{"formula": "vitreous MgSiO3", "case": "reaction Si-O + HCl → Si-Cl + H-O of one molecule with one Si-O bond, single site picked for low TS energy, d(Si–O) = 1.63 Å, attacked Si coordination 4 O, leaving O coordination 1 Si + 2 Mg, angles to the bond at that O = 113°, 127°", "xc": "r2SCAN+rVV10", "remark": "this method missed its lab check on reaction energies; a learned potential made the glass; other bonds change too; the search is unsure in glasses with a metal; the molecule falls apart with no barrier; the attacked bond doesn't fully break", "ΔE_rxn (vs. free molecule + empty glass, negative = favourable) [eV]": 0.23}
{"formula": "a-InGaZnO (In:Ga:Zn = 2:1:1)", "case": "O atom (bonded to 2 In, 1 Ga and 1 Zn; 2.76 Å from the defect) at an O vacancy (charge 0; the missing O was bonded to 1 In and 2 Ga; nearest metals Ga at 1.1 Å, Ga at 1.7 Å, In at 2.6 Å, In at 3.0 Å and Zn at 3.3 Å)", "xc": "LAK on r2SCAN geometries", "remark": "such values missed their lab check; a learned potential made the glass; the sign means little, as η is near 1", "oxygen-17 quadrupolar coupling C_Q [MHz]": -3.11}
{"formula": "otherwise hydrogen-covered silicon (111) face", "case": "band of the antisymmetric Ge-H stretch of GeH3 bonded to Si (4 modes per cell) at the reacting site after the step Ge2H6(g) → GeH3* + GeH3* (at two neighbouring top atoms (bare Si and bare Si)), 1.2 nm² supercell", "xc": "DFT (PBEsol)", "remark": "not checked against measurements; the product may have lower forms", "infrared intensity I⊥ (per cell, field perpendicular to the surface plane) [km/mol]": 1.2}
{"formula": "Rh(111)/Si-terminated 3C-SiC(111) coincidence interface containing Ni", "case": "solute coverage 1 atom per 0.75 nm², 4:3 coincidence cell, 30° rotation, SiC strained 0.7% and 0.7%", "xc": "r2SCAN meta-GGA", "remark": "this method missed its lab check; an idealized interface, with no sites tried inside the SiC; the conductor would break within itself first; includes a transfer of charge that parted faces wouldn't have", "Rice-Wang change in cleavage work per impurity atom (negative when embrittling), impurity left on the SiC side of the cleaved interface [eV]": 0.15, "solute-induced change in the work of separation per unit area, with the solute left on the SiC fracture surface [J m-2]": 0.03}
{"formula": "amorphous InZnO_x (In/Zn = 1/2)", "case": "Zn atom (bonded to 4 O; 1.99 Å from the defect) at an O vacancy (charge +2; the missing O was bonded to 2 In and 2 Zn; nearest metals Zn at 1.9 Å, In at 1.9 Å, Zn at 2.0 Å, In at 2.5 Å and Zn at 3.0 Å)", "xc": "r2SCAN meta-GGA", "remark": "such values missed their lab check; a learned potential made the glass", "⁶⁷Zn NMR quadrupolar coupling parameter C_Q [MHz]": 21.5, "quadrupolar asymmetry parameter ηQ": 0.44}
{"formula": "HfO2", "sg": "Pca21", "case": "F on O's site next to Sc on Hf's site, charge +1, spin 1/2, on the O site with 3 Hf at a mean 2.10 Å, about C1 symmetry, nucleus: Hf with 7 O at 2.09 to 2.21 Å, 2.14 Å from the atom with the most spin", "xc": "HSE06 hybrid DFT", "remark": "a lower, rearranged state exists; the electron may be partly the host's own; the isotropic part lacks core polarization", "¹⁷⁷Hf isotropic hyperfine parameter a_iso [MHz]": -20.5, "¹⁷⁷Hf anisotropic hyperfine parameter b (A∥ = a + 2b) [MHz]": -0.79}
{"formula": "a-InGaZnO (In:Ga:Zn = 1:3:6)", "case": "Zn atom (bonded to 4 O at 1.95 to 1.98 Å), no defects, quench #5", "xc": "HSE06 on r2SCAN geometries", "remark": "such values missed their lab check; a learned potential made the glass", "⁶⁷Zn NMR quadrupolar coupling parameter C_Q [MHz]": 11.0}
{"formula": "otherwise clean 2×4-reconstructed GaP(001) with mixed (heteronuclear) dimers", "case": "reaction AsH2C(CH3)3(g) + Cl* → AsHC(CH3)3* + HCl(g) (exchange with a surface group; the molecule's H atom bonds to the surface group's Cl atom, and the rest of the molecule stays on the surface) at a surface Ga atom, H adsorbed on a neighboring P atom, simulation cell of 2.36 nm²", "xc": "transition-state theory on rev-vdW-DF2//r2SCAN+rVV10", "remark": "not checked against measurements; the barrier may be largely the molecule's release from another site; the products lie above the transition state", "log_10 k(400 °C) for barrier crossing by the adsorbed reactant (k in s⁻¹)": 5.5, "log_10 k(550 °C) for barrier crossing by the adsorbed reactant (k in s⁻¹)": 6.8, "log_10 k(700 °C) for barrier crossing by the adsorbed reactant (k in s⁻¹)": 7.7}
{"formula": "interstitial O in amorphous In-Ga-Zn oxide (In:Ga:Zn = 1:1:4)", "case": "at a site where it rests at charge 0 as a peroxide ion, with O bonded to Zn at 2.00 Å, In at 2.20 Å, and O bonded to Zn at 1.97 Å, Zn at 1.99 Å", "xc": "HISS", "remark": "a learned potential made the glass; not checked against measurements, and a related check on crystals missed; a single hole may be bound too weakly; one site in one model; includes a lasting rearrangement of the glass; a lower form of another sort isn't counted", "effective U of the defect [eV]": -0.83}
{"formula": "wurtzite aluminium nitride", "sg": "P63mc", "case": "B_Al–Ge_Al pair, charge +1, Cs symmetry, local vibrational mode: the 2nd highest of 2, in a phonon gap", "xc": "HSE06 at r2SCAN's lattice", "remark": "its lab check passed, but had no case like this", "harmonic frequency ω [cm⁻¹]": 610}
{"formula": "Al2O3(0001) (α phase, clean surface)", "case": "surface Al atom (bonded to 3 O, and to Cl of the adsorbate; 0.7 Å above the adsorbate-free surface's top heavy atom) beside intact adsorbed WOCl4, 0.73 nm⁻² coverage", "xc": "r2SCAN ΔSCF on r2SCAN+rVV10 geometries", "remark": "its lab check passed, but had no case like this; partly dissociated, with a bond stretched by over 18%; at best metastable, as a reacted form is lower; a bond of the surface opens", "Al 2p3/2 chemical shift referenced to the substrate's own Al 2p3/2 line [eV]": 0.63, "ΔBE_initial(Al 2p3/2) vs. substrate peak [eV]": 0.46, "final-state contribution to the Al 2p3/2 core-level shift relative to the substrate peak [eV]": 0.17}
{"formula": "amorphous GaZnO_x (Ga/Zn = 1/2)", "case": "O atom (bonded to 3 Ga; 3.24 Å from the defect) at interstitial H (charge -1; as a hydroxyl; nearest metals Ga at 2.3 Å, Ga at 2.5 Å, Ga at 2.5 Å, Zn at 3.0 Å and Zn at 3.5 Å)", "xc": "r2SCAN meta-GGA", "remark": "not checked against measurements; a learned potential made the glass; metals trap two of the electrons, and in HSE06 such forms are almost never as stable as charge +1; without the cell's charged background, about 0.2 eV higher per unit of positive charge; with the core hole its sign may differ", "O 1s binding energy shift without final-state effects, relative to the O average in the defect-free film [eV]": 0.65, "defect-induced initial-state shift in the O 1s binding energy of the same atom [eV]": -0.15}